Simulation summary

With HSE06, we obtain for intermetallic MnPd8 (I4/mmm, no. 139) ((001)-layered antiferromagnetic order) a density of states N(E) averaged over approximately EF ± 0.4 eV of 0.649 states/eV per atom and a highest spin moment of any atom of 4.480 Bohr magnetons.
With PBEsol, we obtain for ordered Nb0.5Ta1.5C (C2/m, no. 12) ((001) plane strained biaxially by +3%, remaining dimensions unchanged) a density of states N(E) averaged over approximately EF ± 0.4 eV of 0.334 states/eV per atom, an energy relative to the unstrained structure of 44.27 meV/atom and a mean biaxial stress (tension positive) of 16.14 GPa.
With r2SCAN-L, we obtain for SnNi2SeS2 (C2/m) a density of states N(E) averaged over approximately EF ± 0.4 eV of 0.530 states/eV per atom.
With r2SCAN, we obtain for Sr3Ag2Zn2As4 (strontium silver zinc arsenide) (P-3m1, no. 164) (at the lattice parameters of Sr3Ag2Zn2P4) a density of states N(E) averaged over approximately EF ± 0.4 eV of 0.086 states/eV per atom.
With v2-sregTM, we obtain for HfZrTi2As2 (Cmmm) a density of states N(E) averaged over approximately EF ± 0.4 eV of 0.582 states/eV per atom.
With LDA, we obtain for NbTi2Si3C6 (P3m1) a density of states N(E) averaged over approximately EF ± 0.4 eV of 0.248 states/eV per atom.
With r2SCAN, we obtain for Ta3Nb2Fe (Cmmm) (spins alternating (010) planes) a density of states N(E) averaged over approximately EF ± 0.4 eV of 1.010 states/eV per atom, a highest spin moment of any atom of 1.944 Bohr magnetons and an E − EFM (reference started ferromagnetic) of -35.99 meV per Fe atom.
With SG4, we obtain for Nb8Sn3AuC4 (niobium tin gold carbide) (Imm2, no. 44) (external pressure of 6 GPa) a density of states N(E) averaged over approximately EF ± 0.4 eV of 0.494 states/eV per atom.